Computed values

| Crystal | Case | Functional | Remark | Result |
|---|---|---|---|---|
| SrTiO3 in its perovskite form | (111) film clamped to the lattice of CaRuO3, space group P-1, pseudocubic axes a ≤ b ≤ c | DFT-LDA | the same calculation in PBEsol on the r2SCAN+rVV10 structure missed its lab check | high-frequency dielectric constant along a 6.30; relative permittivity at optical frequencies for E ∥ b 6.31; optical dielectric constant along the c axis 6.31 |
| gas-phase dissociative ionization e⁻ + Mo(EtCp)2 → Mo(EtCp)⁺ (rearranged) + EtCp + 2 e⁻ | - | ωB97M-V//ωB97X-D3(BJ) | not checked against measurements | thermodynamic threshold (T = 0 K) 11.04 eV |
| an isolated pair of neutral Ge and Kr atoms | lowest electronic state found, relative to the separate atoms | scalar-relativistic LDA | not checked against measurements | interaction potential at an internuclear distance of 2 Å 2.160 eV; interaction potential at an internuclear distance of 2.2 Å 0.674 eV; interaction potential at an internuclear distance of 2.4 Å 0.020 eV; interaction potential at an internuclear distance of 2.6 Å -0.231 eV; interaction potential at an internuclear distance of 2.8 Å -0.292 eV |
| H-transfer step from adsorbed CH3CH2CH2 to the Ir(211) surface, CH3CH2CH2* → CH3CHCH2* + H* | - | rev-vdW-DF2 | - | breaking C-H bond distance at the TS 1.38 Å; imaginary frequency of the transition state (magnitude, rigid slab) 420 1/cm; total net Bader charge of the adsorbed species in the TS geometry -0.01 e; ΔE_ZPE‡ for the forward reaction -0.11 eV |
| 4H-carborundum | P–C defect pair (P(C)–C(i)), 4H polytype, charge +1, C1 symmetry, local vibrational mode: the highest of 2, mainly a stretch of C-C | r2SCAN meta-GGA | - | ν_harm 1204 1/cm; harmonic frequency with ¹³C substituted for ¹²C at the defect C atom 1179 1/cm; wavenumber ν̃ in the harmonic approximation (C-13 replacing one C-12 atom 1.48 Å away from the defect's C) 1187 1/cm |
| RuBr⁺ + O + 2e⁻ channel in electron ionization of gaseous RuOBr | - | ωB97M-V//ωB97X-D3(BJ) | not checked against measurements; a ground state's spin is unsure | thermodynamic threshold (T = 0 K) 12.55 eV |
| a-Al2O3 slab with 7.2 surface OH per nm² | reaction O-H* + Mo(NtBu)2(NMe2)2 → O-Mo(NtBu)2(NMe2)* + HNMe2 (Mo(NtBu)2(NMe2)2 = bis(tert-butylimido)bis(dimethylamido)molybdenum) at a full inhibitor layer of butylphosphonic acid (bound by BuPO3H2 + OH* → PC4H10O3* + H2O; 5.4 per nm²), less one molecule per cell,, 1.11 nm² cell, gas at 10 Pa | transition-state theory on ωB97M-V//r2SCAN+rVV10 | not checked against measurements; crowded by its periodic images; from a constrained structure, not a true saddle; one patch of a glass that a learned potential made; the final products' energy is unknown; the reference layer relaxed to a lower form; the slab has a lower form; with estimated vibrations | log10 of the net turnover frequency in s⁻¹ at 150 °C, neglecting competing reactions -90.3; log10 of the net turnover frequency in s⁻¹ at 250 °C, neglecting competing reactions -74.1; log10 of the net turnover frequency in s⁻¹ at 350 °C, neglecting competing reactions -63.1 |
| disordered RuO2 layer on Ru(0001), with 3.8 OH per nm² (a model of ruthenium's native oxide) versus amorphous SiO2 with 4.1 OH per nm² | initial uptake of MoCl5 after the inhibitor acetic acid (100 Pa; a layer with a one-molecule gap in each cell wherever it stays), precursor at 10 Pa | transition-state theory on r2SCAN+rVV10 (no better than guessing on published processes) | this method missed its lab check on sticking probabilities; first steps on ideal surfaces, not a film's selectivity; one patch of a glass that a learned potential made; the slab has a lower form; this approach missed its lab check on selectivity; uptake on oxidised Ru is rough | log10 of the uptake rate ratio, surface-oxidized Ru versus SiO2, 250 °C 6.4 |
| Si0.5Ge0.5(100)-2×1 capped with one F per dimer atom | etch step F2(g) → F (on a further Ge) + F (on a further Si), with the surface's Ge-Si parted (the first reaction of F2 near the Si-Ge back bond of (*Ge)SiF3; once the site has reacted with 2 F2), at a site where one Ge atom starts bonded to Si at 2.36, Ge at 2.43, Ge at 2.44, Ge at 2.45 Å, 1.22 nm² cell | HSE06-D3(BJ)//r2SCAN+rVV10 with a ωB97M-V cluster correction | not checked against measurements; one random arrangement of the alloy | adsorption energy before reaction (negative if bound) -0.08 eV; product energy with respect to the separated reactants -7.70 eV |
| amorphous In-Ga-Zn-O (In:Ga:Zn = 3:2:1) | O atom (bonded to 2 In and 1 Ga; 3.82 Å from the defect) at an O vacancy (charge +2; the missing O was bonded to 2 In, 1 Ga and 1 Zn; nearest metals Zn at 2.5 Å, In at 2.8 Å, Ga at 2.8 Å, In at 3.3 Å and In at 3.5 Å) | LAK on r2SCAN geometries | such values missed their lab check; a learned potential made the glass; includes a lasting rearrangement of the glass | ¹⁷O quadrupole coupling constant (C_Q) 4.63 MHz |
| interstitial O2 in a-InGaZnO with In:Ga:Zn = 1:2:1 | at a site beside a void where it rests at charge 0 as a triplet O2 molecule, with O bonded to no metal, and O bonded to Zn at 2.46 Å | HSE06 (relaxed in HSE06) | a learned potential made the glass; not checked against measurements, and a related check on crystals missed; one site in one model | effective correlation energy U -0.04 eV |
| single added Ru atom in borophosphosilicate glass of composition B:P:Si = 3:2:14 | Fermi level at mid-gap | HSE06 on r2SCAN geometries | not checked against measurements; the glass is a bond-switching model | minimum-energy charge state q 1 e |